First-principles data

Formula; Symmetry; Case; Functional; Formation energy [eV/atom]
monoclinic Bi2ZnZrO6; P2_1/c; -; r²SCAN+rVV10; -2.08
orthorhombic Sr2SbF; Cmcm; -; r²SCAN; -2.39
orthorhombic Co2Al; Pnma; spin-restricted; r²SCAN; -0.07
rhombohedral HfTa2N4H2; R-3m; -; GGA-PBEsol; -1.15
orthorhombic Mg3SnP2Se2; Pnma; -; r²SCAN+rVV10; -0.86
monoclinic RuSi3; C2/c; -; r²SCAN; -0.35
rhombohedral MnPdF4; R-3; -; r²SCAN+U; -2.18
orthorhombic SrYO(BO3); Pnma; -; r²SCAN; -3.35
monoclinic MgSn2O5; Cc; spin-restricted; r²SCAN+U+rVV10; -2.22
monoclinic CaRuO5; Cc; -; r²SCAN; -1.34
monoclinic BiSbF; P2_1/m; -; r²SCAN+rVV10; -1.08
rock salt PdC; -; -; r²SCAN; 1.46
MnFe2IrO6; R3; -; r²SCAN+U; -1.51
tetragonal HfGa2; I4_1/amd; -; r²SCAN; -0.50
orthorhombic TiSi2N4; Pnma; -; r²SCAN; -1.33
monoclinic V3As2Se3; Pm; -; r²SCAN+rVV10; -0.78